DFT results

Q: What does HSE06 give for Sn2GeSeTe2 in P3m1, no. 156 (-3% equibiaxial strain in (0001))?
A: The energy difference ΔE with respect to the unstrained lattice is 13.05 meV/atom and the average in-plane stress (σxx + σyy)/2 (tensile > 0) is -2.539 GPa.

Q: What does r²SCAN give for modified spinel Zn2SiO4 (+3% equibiaxial strain in (001))?
A: The energy difference ΔE with respect to the unstrained lattice is 13.53 meV/atom and the average in-plane stress (σxx + σyy)/2 (tensile > 0) is 6.836 GPa.

Task: estimate the r²SCAN result for scheelite SrWO4 ([001], [100] shear strain component = +3%).
Answer: energy difference ΔE with respect to the unstrained lattice 1.448 meV/atom and shear stress σs 1.039 GPa

Task: estimate the BKS (force field) result for α-quartz SiO2 ([0001], [11-20] shear strain component = +3%).
Answer: energy difference ΔE with respect to the unstrained lattice 1.792 meV/atom and shear stress σs 1.509 GPa

Task: estimate the EAM (force field) result for the Zr-Co-Ni compound Zr2Co2Ni in Immm, no. 71 (+0.8% equibiaxial strain in (001)).
Answer: energy difference ΔE with respect to the unstrained lattice 1.277 meV/atom and average in-plane stress (σxx + σyy)/2 (tensile > 0) 1.639 GPa

Task: estimate the PET-OMat-S (machine-learned potential) result for the Ag-Mg-Tl compound Ag4Mg5Tl in P4/mmm, no. 123 (+1.5% equibiaxial strain in (001)).
Answer: energy difference ΔE with respect to the unstrained lattice 1.835 meV/atom and average in-plane stress (σxx + σyy)/2 (tensile > 0) 0.971 GPa

Task: estimate the PET-OMat-S (machine-learned potential) result for the Mn-Co-Pt-Ni compound Mn3Co2Pt3Ni4 in P2/m, no. 10 ([100], [010] shear strain component = +2.25%).
Answer: energy difference ΔE with respect to the unstrained lattice 2.073 meV/atom and shear stress σs 2.308 GPa

Task: estimate the SevenNet-l3i5+D3(BJ) (machine-learned potential) result for tetradymite (Bi2Te2S) in R-3m, no. 166 ([1-100], [0001] shear strain component = +6.75%).
Answer: energy difference ΔE with respect to the unstrained lattice 8.873 meV/atom and shear stress σs 1.233 GPa

Task: estimate the PET-OMat-S (machine-learned potential) result for the Ru-Cu-Al compound RuCuAl in Imma, no. 74 (under uniaxial strain of +1% in the [001] direction).
Answer: energy difference ΔE with respect to the unstrained lattice 0.796 meV/atom and longitudinal stress in uniaxial tension (+) or compression (−) 1.909 GPa

Task: estimate the PET-OMAD-S (machine-learned potential) result for Ni5GaP (nickel gallium phosphide) in P4/mmm, no. 123 (-2% equibiaxial strain in (100)).
Answer: energy difference ΔE with respect to the unstrained lattice 8.324 meV/atom and average in-plane stress (σxx + σyy)/2 (tensile > 0) -6.206 GPa

Task: estimate the rigid-ion Morse (force field) result for ordered inverse spinel Zn2TiO4 (-1.5% equibiaxial strain in (001)).
Answer: energy difference ΔE with respect to the unstrained lattice 3.402 meV/atom and average in-plane stress (σxx + σyy)/2 (tensile > 0) -3.442 GPa

Q: What does rev-vdW-DF2 give for H6SeSBr2 in R3m (-0.5% biaxial strain in the (0001) plane)?
A: The energy difference ΔE with respect to the unstrained lattice is 0.082 meV/atom and the average in-plane stress (σxx + σyy)/2 (tensile > 0) is -0.151 GPa.

Q: What does PBEsol give for Mn5FePt2Ni8 in P-1 (-2% biaxial strain in the (001) plane) (remark: doubtful)?
A: The energy difference ΔE with respect to the unstrained lattice is 10.81 meV/atom.

Task: estimate the MACE-MPA-0 (machine-learned potential) result for BiNbO4 (bismuth niobium oxide) in Cmc21, no. 36 (+1.5% equibiaxial strain in (001)).
Answer: energy difference ΔE with respect to the unstrained lattice 4.273 meV/atom and average in-plane stress (σxx + σyy)/2 (tensile > 0) 3.098 GPa

Task: estimate the MACE-MPA-0+D3(BJ) (machine-learned potential) result for Sn4GeS4Se6 in P3m1, no. 156 (under uniaxial strain of +3.6% in the [0001] direction, other dimensions fixed).
Answer: energy difference ΔE with respect to the unstrained lattice 3.061 meV/atom and longitudinal stress in uniaxial tension (+) or compression (−) 1.131 GPa

Task: estimate the r²SCAN+rVV10 result for rhombohedral graphite (C) in R-3m, no. 166 (under uniaxial strain of +1.2% in the [1-100] direction).
Answer: energy difference ΔE with respect to the unstrained lattice 4.028 meV/atom and longitudinal stress in uniaxial tension (+) or compression (−) 12.51 GPa

Q: What does MACE-MPA-0+D3(BJ) (machine-learned potential) give for BaLuAgS3 in Cmcm (-0.5% biaxial strain in the (001) plane)?
A: The energy difference ΔE with respect to the unstrained lattice is 0.462 meV/atom and the average in-plane stress (σxx + σyy)/2 (tensile > 0) is -0.661 GPa.

Task: estimate the MACE-MPA-0 (machine-learned potential) result for the Ca-Ir-Al compound Ca2Ir2Al in Immm, no. 71 (under uniaxial strain of -1.5% in the [001] direction).
Answer: energy difference ΔE with respect to the unstrained lattice 1.651 meV/atom and longitudinal stress in uniaxial tension (+) or compression (−) -1.708 GPa

Q: What does MACE-MPA-0 (machine-learned potential) give for Pd8AuGe2 (palladium gold germanide) in C2/m, no. 12 (-3% equibiaxial strain in (001))?
A: The energy difference ΔE with respect to the unstrained lattice is 13.93 meV/atom and the average in-plane stress (σxx + σyy)/2 (tensile > 0) is -4.375 GPa.

Q: What does r²SCAN+rVV10 give for CsCl-type CoSi in Pm-3m, no. 221 (-3% equibiaxial strain in (001)) (remark: doubtful)?
A: The energy difference ΔE with respect to the unstrained lattice is 11.44 meV/atom.

Task: estimate the r²SCAN result for scheelite ScVO4 (+0.5% equibiaxial strain in (001)).
Answer: energy difference ΔE with respect to the unstrained lattice 0.474 meV/atom and average in-plane stress (σxx + σyy)/2 (tensile > 0) 1.731 GPa

Q: What does PBEsol give for Mg3HgZnS5 (magnesium mercury zinc sulfide) in R3m, no. 160 ((11-20)-plane biaxial strain: +1.5%, cell clamped out of plane)?
A: The energy difference ΔE with respect to the unstrained lattice is 4.078 meV/atom and the average in-plane stress (σxx + σyy)/2 (tensile > 0) is 1.987 GPa.

Q: What does PBEsol give for LaAgSeSO8 in P3m1, no. 156 (+2.4% equibiaxial strain in (0001))?
A: The energy difference ΔE with respect to the unstrained lattice is 4.404 meV/atom and the average in-plane stress (σxx + σyy)/2 (tensile > 0) is 1.901 GPa.

Task: estimate the MACE-MPA-0 (machine-learned potential) result for SrNiCuSi (strontium nickel copper silicide) in P63mc, no. 186 (under uniaxial strain of +1.6% in the [11-20] direction).
Answer: energy difference ΔE with respect to the unstrained lattice 2.189 meV/atom and longitudinal stress in uniaxial tension (+) or compression (−) 2.254 GPa

Task: estimate the SevenNet-l3i5 (machine-learned potential) result for the Au-Al compound Au5Al in P4/mmm, no. 123 (+0.8% equibiaxial strain in (001)).
Answer: energy difference ΔE with respect to the unstrained lattice 0.510 meV/atom and average in-plane stress (σxx + σyy)/2 (tensile > 0) 0.594 GPa

Task: estimate the PET-OMat-S+D3(BJ) (machine-learned potential) result for C7H5NO5 in P-1, no. 2 (-1.6% equibiaxial strain in (100)).
Answer: energy difference ΔE with respect to the unstrained lattice 0.526 meV/atom and average in-plane stress (σxx + σyy)/2 (tensile > 0) -0.484 GPa

Task: estimate the PET-OMat-S (machine-learned potential) result for Fe6GaGe (iron gallium germanide) in P-6m2, no. 187 (-2% equibiaxial strain in (0001)).
Answer: energy difference ΔE with respect to the unstrained lattice 10.60 meV/atom and average in-plane stress (σxx + σyy)/2 (tensile > 0) -7.270 GPa

Q: What does PBEsol give for ordered Cd0.6Hg0.4S in Imm2, no. 44 ((001)-plane biaxial strain: +1.5%, cell clamped out of plane)?
A: The energy difference ΔE with respect to the unstrained lattice is 3.846 meV/atom and the average in-plane stress (σxx + σyy)/2 (tensile > 0) is 1.797 GPa.

Task: estimate the PET-OMat-S (machine-learned potential) result for WB4 (tungsten boride) in Immm, no. 71 ([100], [010] shear strain component = +1.12%).
Answer: energy difference ΔE with respect to the unstrained lattice 0.841 meV/atom and shear stress σs 2.761 GPa

Task: estimate the SOGGA result for In3Al2P2Sb3 in R3m, no. 160 (under uniaxial strain of +2.4% in the [1-100] direction).
Answer: energy difference ΔE with respect to the unstrained lattice 3.183 meV/atom and longitudinal stress in uniaxial tension (+) or compression (−) 1.641 GPa

Task: estimate the MACE-MPA-0+D3(BJ) (machine-learned potential) result for ordered Al0.5Ga0.5N in P3m1, no. 156 (under uniaxial strain of +2.4% in the [0001] direction, other dimensions fixed).
Answer: energy difference ΔE with respect to the unstrained lattice 7.373 meV/atom and longitudinal stress in uniaxial tension (+) or compression (−) 8.937 GPa

Task: estimate the SevenNet-0+D3(BJ) (machine-learned potential) result for AlIn2Se3 (aluminum indium selenide) in P1, no. 1 (under uniaxial strain of +1.2% in the [010] direction).
Answer: energy difference ΔE with respect to the unstrained lattice 0.725 meV/atom and longitudinal stress in uniaxial tension (+) or compression (−) 0.682 GPa